Formula & Symmetry & measured & Theory & Bulk modulus [GPa] \\
\hline
K2Bi3Pb & R-3m & - & PET-OMat-S (machine-learned potential) & 26 \\
monoclinic Ga$_2$Al$_2$SnO$_8$ & C2/m, monoclinic & - & MACE-MPA-0 (machine-learned potential) & 145 \\
rhombohedral ordered Ga$_{0.2}$Al$_{0.8}$P$_{0.6}$As$_{0.4}$ & R3m, rhombohedral & - & PBEsol & 80 \\
trigonal Sn$_5$SiGe$_6$ & P31m, trigonal & - & PET-OMat-S (machine-learned potential) & 49 \\
monoclinic ordered Cd$_{0.75}$Hg$_{0.25}$S$_{0.25}$Te$_{0.25}$Se$_{0.5}$ & Cm, monoclinic & - & PET-OMat-S+D3(BJ) (machine-learned potential) & 46 \\
hexagonal Ta$_5$NbN$_6$ & P$\bar{6}$2m, hexagonal & - & PET-MAD-S 1.6 (machine-learned potential) & 277 \\
CaSn3Te4 & Pm-3m & - & PET-MAD-S 1.6 (machine-learned potential) & 40 \\
zinc-blende BP & F-43m & bulk modulus = 172 GPa & PBEsol & 169 \\
As3PNb4O16 & P1 & - & SevenNet-0 (machine-learned potential) & 56 \\
tetragonal MnCuCdAl & P4mm, tetragonal & - & MACE-MPA-0 (machine-learned potential) & 99 \\
monoclinic ordered Sc$_{0.4}$In$_{0.2}$Al$_{0.2}$Ga$_{0.2}$N & Cm, monoclinic & - & PET-OMAD-S+D3(BJ) (machine-learned potential) & 204 \\
orthorhombic ordered In$_{0.6}$Ga$_{0.4}$P & Imm2, orthorhombic & - & GFN1-xTB (tight binding) & 71 \\